| Crystal | Space group | System | Theory | Remark | E_surf [J m-2] |
|---|---|---|---|---|---|
| Ga3(NO2)4(NO3)16As | I-4, tetragonal | (1 0 0) surface | r2SCAN+rVV10 | - | 0.2 |
| Sc4SiTe3 | P2/c, monoclinic | (0 1 1) surface | r2SCAN | - | 0.7 |
| Cs2LiLuCl6 | Fm-3m, cubic | (3 3 1) surface | r2SCAN | - | 0.2 |
| Ga7Re(BF4)8 | P1, triclinic | (1 -3 1) surface | r2SCAN | - | 0.2 |
| MgTa2N4 | Cmcm, orthorhombic | (0 0 1) surface | r2SCAN | may be polar | 1.8 |
| KScSe4 | P4/nbm, tetragonal | (2 1 1) surface | r2SCAN+rVV10 | - | 0.5 |
| CuInSnS4 | P4_122, tetragonal | (1 1 0) surface | r2SCAN | - | 0.5 |
| ThSi2 | P6/mmm, hexagonal | (20-21) surface | r2SCAN | - | 1.0 |